With r2SCAN+rVV10+SOC, we obtain for Te vacancy filled by CH in a freestanding 2H-MoTe2 monolayer (remark: a carrier spreads over the cell; such values missed their lab check) a transition level above valence band (+1/0) of -0.76 eV, a transition level below conduction band (+1/0) of 1.80 eV, a transition level relative to the vacuum level (+1/0) of -5.71 eV, a transition level above valence band (0/-1) of 0.29 eV, a transition level below conduction band (0/-1) of 0.75 eV and a transition level relative to the vacuum level (0/-1) of -4.66 eV.
With r2SCAN, we obtain for Se replacing C in 4H-SiC (at the h site of C, total magnetic moment 1 μ_B for q = +1 and 0 μ_B for q = 0) (remark: this method missed its lab check) a transition level above valence band (+1/0) of 2.33 eV and a transition level below conduction band (+1/0) of 0.28 eV.